Computed values

crystal	space group	case	theory	remark	computed electronic band gap [eV]	expt.
K2Te5	No. 12	-	HSE06	-	0.70	-
LuHfNO2	No. 24	-	LDA	-	2.27	-
Ac4N2Se3	No. 12	-	HSE06	doubtful: it relaxed to a cell whose proportions differ from the given one's by over 8%	2.23	-
α-ThSi2-type lanthanum digermanide	No. 141	+1.5% uniaxial strain along [001]	LDA+SOC	-	0.00	unstrained LaGe2 (ThSi2 type (tI12), I41/amd): band gap = 0 eV (a metal, no gap)
Se (elemental selenium)	No. 67	-	BEEF-vdW	-	0.86	Se (hexagonal, P3121): band gap = 1.74 eV (300 K)
BaZnGe	No. 187	-	LDA (VWN)	-	0.00	-
CoIn2Cu	P4/mmm	-	HSE12s	not the ground state; doubtful: it relaxed to a cell whose proportions differ from the given one's by over 8%	0.00	-
Ti2Al3	No. 83	-	r2SCAN	-	0.00	-
ScZnAsO	No. 129	-	DD-PBE0	-	0.93	-
SrCrF6	No. 149	-	HSE06	-	3.21	-
Pd4PtAg4	No. 139	-	HSE06	-	0.00	-
CsInBr3	No. 44	-4.5% biaxial strain in the (001) plane	r2SCANh	-	3.63	-
Sc2LiCuO4	No. 166	2 + 2 superlattice	HSE06	-	3.54	-
AlGeTe2	No. 166	on the lattice of InGeTe2	r2SCAN	-	0.00	-
La4S4TeSe	C2/m	-	DD-r2SCANH	-	3.42	-
Sc2Pd2Zn	No. 71	-	HSE06	-	0.00	-
CsKSb2SSe3	P1	-1.5% biaxial strain in the (001) plane	CAM-B3LYP	-	4.81	-
Y2CuPd	No. 225	-	r2SCAN	-	0.00	-
TaNbCo2Si2	No. 115	+0.75% biaxial strain in the (001) plane	PBEsol	-	0.94	-
ordered Ge0.2Si0.8	No. 119	-	evGW@r2SCAN	-	1.13	Ge0.2Si0.8 (alloy, amorphous): optical gap = 1.62 eV (film, hydrogenated (a-Si1-xGex:H), glow discharge)
CaGeTeSe	P2/m	-	r2SCAN	-	1.58	-
zinc-blende CdTe	F-43m	+1% uniaxial strain along [001]	RS-DDH	-	1.28	unstrained CdTe (F-43m): band gap = 1.5 eV (bulk)
In3AlBi4	R3m	-	OFR2	-	0.00	-
PdAu2Zn2	No. 166	at 3 GPa	HSE06	-	0.00	-